Sn–N bond scission by H3PO4(aq) in the Sn(OH)3-NHSn(OH)3 cluster model of an oxidized Sn nitride surface, plus 3 explicit H2O, etchant conc. 1 M, route beginning with attachment of the incoming group to the metal by ωB97M-V/C-PCM//B3LYP-D4 (remark: this method missed its lab check; includes the metal's uptake of water; the metal may hold too few waters; forms with a further bridge, which can be much lower, were left out) → G(reactant complex) − G(separated reactants) at 25 °C -112.3 kJ/mol, Gibbs energy of activation for TS1 measured from the separated reactants (Sn-O formation and H transfer, 25 °C) -100.7 kJ/mol, Gibbs free energy of the intermediate (bond intact, new non-water ligand on the metal) relative to the separated reactants at 25 °C -131.3 kJ/mol, Gibbs energy ΔG of the post-reactive complex relative to the reactants at infinite separation (25 °C) -156.6 kJ/mol
cleavage, in aqueous solution, of the Si-O bond of the cluster Si(CH3)2(OH)-OSi(OH)3 modelling a low-k organosilicate, by HO2⁻ with an unbroken O-O bond, 3 extra explicit H2O, [etchant] = 1 M, associative pathway by ωB97M-V/C-PCM//B3LYP-D4 (remark: this method missed its lab check) → G(reactant complex) − G(separated reactants) at 25 °C -29.7 kJ/mol, Gibbs energy of activation for TS1 measured from the separated reactants (Si-O formation and H transfer, 25 °C) 35.1 kJ/mol, free energy of the adduct intermediate relative to the isolated reactants at 25 °C 16.8 kJ/mol, free energy of the second transition state (Si–O bond breaking) relative to the isolated reactants at 25 °C 38.1 kJ/mol, Gibbs energy ΔG of the post-reactive complex relative to the reactants at infinite separation (25 °C) -7.0 kJ/mol
H3O⁺-mediated Hf–O bond hydrolysis in Hf(OH)3–OHf(OH)3 (HfO2 cluster model) in aqueous solution, reactants plus 6 explicit H2O, etchant conc. 1 M, hydrolysis route by PBE0-D3(BJ)/SMD//B3LYP-D4 (remark: this method missed its lab check; includes the metal's uptake of water; the metal may hold too few waters; forms with a further bridge, which can be much lower, were left out) → G(reactant complex) − G(separated reactants) at 25 °C -126.5 kJ/mol, Gibbs free energy of activation for Hf–O bond cleavage at 25 °C relative to the separated reactants -62.8 kJ/mol, Gibbs energy ΔG of the post-reactive complex relative to the reactants at infinite separation (25 °C) -94.9 kJ/mol
acid hydrolysis of the Si–O bond in SiF3-OTi(OH)3 (titanium silicate cluster model) with H3O⁺ in aqueous solution, 3 extra explicit H2O, [etchant] = 1 M, associative pathway by ωB97M-V/C-PCM//B3LYP-D4 (remark: this method missed its lab check; includes the metal's uptake of water; the metal may hold too few waters; forms with a further bridge, which can be much lower, were left out) → G(reactant complex) − G(separated reactants) at 25 °C -10.2 kJ/mol, relative Gibbs energy of TS1 (Si-O formation, 25 °C, separated reactants taken as zero) 12.2 kJ/mol, ΔG of the first intermediate (adduct) vs. separated reactants at 25 °C 8.9 kJ/mol, TS2 free energy referenced to the free reactants (H-transfer step, T = 25 °C) 20.0 kJ/mol, second-intermediate free energy referenced to the free reactants (adduct, 25 °C) 20.7 kJ/mol, free energy of the third transition state (Si-O bond breaking) with respect to the isolated reactants at 25 °C 33.5 kJ/mol
H3O⁺-mediated Al–P bond hydrolysis in AlCl2(H2O)–PH2 (AlP cluster model) in aqueous solution, reactants plus 3 explicit H2O, etchant conc. 1 M, hydrolysis route by PBE0-D3(BJ)/SMD//B3LYP-D4 (remark: this method missed its lab check; includes the metal's uptake of water; the metal may hold too few waters) → G(reactant complex) − G(separated reactants) at 25 °C 10.4 kJ/mol, Gibbs free energy of the first transition state (H transfer) relative to the separated reactants at 25 °C 27.1 kJ/mol, relative Gibbs free energy of the intermediate at 25 °C (bond not yet cleaved, nothing new on the metal centre apart from water, separated reactants = 0) -59.6 kJ/mol, Gibbs energy ΔG of the post-reactive complex relative to the reactants at infinite separation (25 °C) -74.6 kJ/mol
the aqueous oxidation of the Si-H bond of SiH3-H by ClO⁻, 3 further explicit waters, etchant at 1 mol/L, multistep oxidation by r²SCAN-D4/SMD//B3LYP-D4 (remark: this method missed its lab check) → G(reactant complex) − G(separated reactants) at 25 °C 35.1 kJ/mol, free energy of the adduct intermediate relative to the isolated reactants at 25 °C 48.1 kJ/mol, ΔG‡_TS2 vs. infinitely separated reactants, H-O formation with Si-H and O-Cl scission, 25 °C 50.6 kJ/mol, Gibbs energy ΔG of the post-reactive complex relative to the reactants at infinite separation (25 °C) -374.7 kJ/mol
Si-O bond rupture in Si(OH)F2-OH by HF accompanied by HCl in aqueous solution, 3 additional explicit water molecules, 1 M preassociated etchant, associative pathway by DLPNO-CCSD(T)/CBS//B3LYP-D4 plus ωB97M-V/SMD solvation (remark: this method missed its lab check) → G(reactant complex) − G(separated reactants) at 25 °C 16.4 kJ/mol, Gibbs energy of activation for TS1 measured from the separated reactants (Si-F formation and H transfer, 25 °C) 43.6 kJ/mol, ΔG of the first intermediate (adduct) vs. separated reactants at 25 °C 14.3 kJ/mol, TS2 free energy referenced to the free reactants (H-transfer step, T = 25 °C) 30.2 kJ/mol, second-intermediate free energy referenced to the free reactants (adduct, 25 °C) 1.7 kJ/mol, free energy of the third transition state (Si-O bond breaking) with respect to the isolated reactants at 25 °C 18.5 kJ/mol
H3O⁺-driven hydrolytic Si–C bond breaking in aqueous solution for SiF3–C6H5, a cluster model of an unexposed or plasma-treated low-k film, 3 extra explicit H2O, [etchant] = 1 M, associative pathway by ωB97M-V/SMD//B3LYP-D4 (remark: this method missed its lab check; probably too high, as the hydronium must stay beside the bond) → G(reactant complex) − G(separated reactants) at 25 °C 34.2 kJ/mol, relative Gibbs energy of TS1 (Si-O formation, 25 °C, separated reactants taken as zero) 59.4 kJ/mol, free energy of the adduct intermediate relative to the isolated reactants at 25 °C 54.8 kJ/mol, TS2 free energy relative to the reactants at infinite separation (Si-C breaking, transfer of 2 H, T = 25 °C) 147.9 kJ/mol, Gibbs energy ΔG of the post-reactive complex relative to the reactants at infinite separation (25 °C) -44.5 kJ/mol